At the r2SCAN meta-GGA level, cubic AuMg23Y6 (space group Fm-3m) shows an ε1 at 633 nm of -13 and an ε″(633 nm) of 21.